{"formula": "CoNi₃(110)", "sg": "P4/mmm, no. 123", "case": "5.2-Å-thick slab", "xc": "optPBE-vdW", "DOS within ~0.2 eV of E_F [states/eV per atom]": 1.567, "spin polarisation of the electronic states near the Fermi level [%]": -75.52, "largest single-site spin moment (m_max) [μ_B]": 1.861}